Relaxed structures from a DFT study of Mo substituting for Ti at the coherent interface of C54 TiSi2(001) with O-terminated α-quartz SiO2(0001)

They can include metastable forms and reference structures, such as a clean host or a free molecule. Learned potentials proposed many of the starting structures, and made any amorphous part.

A slab (MoO36Si53Ti18, net moment 0.6 μB), relaxed in r2SCAN with the first 18 atoms held:
108
Lattice="7.1153 4.1324 0 -7.1577 4.1324 0 0 0 37.04" pbc="T T F"
Si -4.676 4.954 15.169
Si 0.068 4.98 15.175
Si 4.831 4.99 15.181
O -5.15 3.595 15.866
O -0.385 3.609 15.864
O 4.371 3.619 15.863
O 2.377 1.972 16.343
O -2.396 1.996 16.363
O -0.05 6.122 16.351
Ti -0.74 3.095 17.642
Ti 4.021 3.1 17.641
Ti 1.616 7.224 17.646
Si -3.191 1.908 17.869
Si 1.578 1.91 17.852
Si -0.834 6.043 17.862
Si -0.539 0.388 18.054
Si -2.941 4.523 18.057
Si 1.821 4.516 18.051
O -0.46 1.626 6.485
O -2.864 5.768 6.49
O 1.909 5.769 6.486
O -0.681 2.888 7.468
O 4.079 2.896 7.475
O 1.687 7.029 7.471
Si -0.055 1.504 8.044
Si -2.457 5.641 8.049
Si 2.308 5.642 8.046
O 1.453 1.465 8.556
O -0.947 5.593 8.555
O 3.814 5.597 8.562
O -0.905 0.632 9.106
O -3.309 4.773 9.111
O 1.453 4.772 9.104
Si -4.786 4.984 9.724
Si -0.024 4.98 9.719
Si 4.736 4.978 9.725
O -5.323 3.572 10.291
O -0.554 3.564 10.284
O 4.198 3.567 10.293
O -2.348 1.848 10.997
O 2.395 1.857 10.995
O 0.001 5.982 10.992
Si -1.418 3.038 11.55
Si 3.328 3.042 11.557
Si 0.926 7.173 11.554
O 0.027 0.053 12.186
O -2.356 4.189 12.173
O 2.397 4.193 12.188
O -0.422 2.545 12.725
O 4.318 2.538 12.732
O 1.922 6.679 12.728
Si 0.103 1.162 13.361
Si -2.298 5.289 13.355
Si 2.457 5.301 13.364
O 1.61 1.32 13.903
O -0.797 5.472 13.904
O 3.959 5.484 13.915
O -0.771 0.734 14.65
O -3.164 4.827 14.638
O 1.583 4.858 14.648
Ti -4.344 5.244 20.003
Ti 0.413 5.241 20.006
Ti 5.173 5.244 20.01
Si -4.335 2.506 20.06
Si 0.427 2.5 20.052
Si -1.963 3.817 20.085
Si 2.794 3.818 20.088
Si -1.975 6.64 20.062
Si 0.393 7.951 20.088
Ti 0.442 1.11 22.208
Si -1.913 2.492 22.197
Si 2.852 2.488 22.196
Si -4.381 3.848 22.174
Si 0.391 3.841 22.172
Si 5.143 3.849 22.181
Ti -1.97 5.236 22.206
Ti 2.79 5.241 22.205
Si 0.446 6.624 22.2
Si -0.823 1.738 24.327
Ti -3.153 3.179 24.319
Ti 1.617 3.169 24.321
Si -5.498 4.557 24.341
Si -0.708 4.597 24.308
Si 4.026 4.57 24.322
Si -3.189 5.903 24.341
Si 1.562 5.926 24.34
Ti -0.788 7.303 24.323
Si -0.683 0.394 26.449
Mo -0.796 3.188 26.41
Si 1.611 4.545 26.45
Si -0.808 5.901 26.445
Si 3.955 5.945 26.439
Si 1.636 1.777 26.475
Ti 4.001 3.169 26.478
Si -3.145 4.555 26.51
Ti 1.601 7.303 26.549
Si 0.38 2.49 28.44
Ti -1.916 1.152 28.494
Si 2.786 3.959 28.561
Si -1.905 4.052 28.592
Ti 0.461 5.238 28.598
Si -1.803 6.586 28.584
Ti -4.364 5.293 28.684
Si 2.848 6.479 28.671
Si 0.32 7.994 28.775
Si -2.764 2.851 30.398
Si 1.548 3.193 30.364
Ti -0.327 1.49 30.532

A slab (MoO36Si53Ti18, net moment 0.8 μB), relaxed in r2SCAN with the first 18 atoms held:
108
Lattice="7.1153 4.1324 0 -7.1577 4.1324 0 0 0 37.04" pbc="T T F"
Si -4.676 4.954 15.169
Si 0.068 4.98 15.175
Si 4.831 4.99 15.181
O -5.15 3.595 15.866
O -0.385 3.609 15.864
O 4.371 3.619 15.863
O 2.377 1.972 16.343
O -2.396 1.996 16.363
O -0.05 6.122 16.351
Ti -0.74 3.095 17.642
Ti 4.021 3.1 17.641
Ti 1.616 7.224 17.646
Si -3.191 1.908 17.869
Si 1.578 1.91 17.852
Si -0.834 6.043 17.862
Si -0.539 0.388 18.054
Si -2.941 4.523 18.057
Si 1.821 4.516 18.051
O -0.46 1.626 6.485
O -2.864 5.769 6.49
O 1.908 5.767 6.486
O -0.683 2.887 7.469
O 4.078 2.896 7.477
O 1.688 7.028 7.47
Si -0.056 1.503 8.045
Si -2.457 5.64 8.049
Si 2.308 5.641 8.047
O 1.452 1.465 8.557
O -0.948 5.594 8.556
O 3.814 5.596 8.563
O -0.906 0.631 9.106
O -3.31 4.772 9.111
O 1.452 4.773 9.105
Si -4.787 4.985 9.724
Si -0.024 4.981 9.72
Si 4.735 4.977 9.725
O -5.324 3.573 10.292
O -0.554 3.564 10.284
O 4.198 3.566 10.294
O -2.348 1.848 10.997
O 2.395 1.857 10.995
O 0 5.982 10.993
Si -1.418 3.038 11.551
Si 3.328 3.041 11.557
Si 0.926 7.173 11.555
O 0.026 0.052 12.187
O -2.356 4.189 12.174
O 2.397 4.193 12.188
O -0.422 2.545 12.726
O 4.318 2.538 12.733
O 1.922 6.679 12.728
Si 0.103 1.162 13.361
Si -2.298 5.289 13.355
Si 2.457 5.301 13.364
O 1.61 1.32 13.903
O -0.797 5.472 13.904
O 3.959 5.484 13.914
O -3.164 4.827 14.639
O 1.584 4.858 14.649
O -0.771 0.734 14.651
Ti -4.344 5.245 20.008
Ti 0.413 5.242 20.002
Ti 5.173 5.244 20.007
Si -4.336 2.506 20.063
Si 0.426 2.506 20.054
Si -1.962 3.818 20.088
Si 2.795 3.82 20.089
Si -1.978 6.642 20.059
Si 0.395 7.95 20.085
Ti 0.443 1.106 22.201
Si -1.914 2.485 22.198
Si 2.85 2.49 22.205
Si -4.372 3.849 22.183
Si 0.394 3.85 22.172
Si 5.141 3.857 22.177
Ti -1.968 5.243 22.205
Ti 2.793 5.244 22.209
Si 0.447 6.617 22.196
Si -0.795 1.752 24.319
Ti -3.143 3.185 24.323
Ti 1.607 3.158 24.319
Si -5.492 4.56 24.344
Si -0.732 4.569 24.302
Si 4.026 4.573 24.339
Si 1.568 5.929 24.343
Ti -0.791 7.304 24.307
Si -3.206 5.904 24.351
Si -0.682 0.405 26.448
Ti -0.799 3.19 26.408
Si 1.693 4.549 26.431
Si -0.851 5.915 26.431
Si 1.635 1.782 26.498
Ti 4.004 3.173 26.481
Si -3.124 4.56 26.539
Si 3.922 5.94 26.464
Ti 1.604 7.307 26.532
Si 0.351 2.507 28.445
Mo 0.455 5.211 28.422
Ti -1.91 1.156 28.525
Si 2.806 3.955 28.593
Si -1.8 6.601 28.612
Si -1.867 4.068 28.655
Ti -4.375 5.24 28.723
Si 2.733 6.466 28.728
Si 0.375 7.875 28.811
Si -2.813 2.857 30.407
Si 1.454 3.248 30.36
Ti -0.3 1.407 30.542
